DFT results

Q: What does LAK give for tetragonal LiAgZnBr4 in I-4 (remark: doubtful)?
A: The direction-averaged hole mass mh (harmonic mean) is 1.305 m₀.

Task: estimate the QSGW result for ScInF6 in Fm-3m.
Answer: theoretical band gap 12.24 eV

Task: estimate the HSE result for tetragonal TaPd6Sb in P4/mmm.
Answer: theoretical band gap 0.00 eV

Q: What does sX-LDA give for tetragonal SrCu2O2 in I41/amd?
A: The theoretical band gap is 3.40 eV.
In experiments on it, the band gap is 3.3 eV (298 K).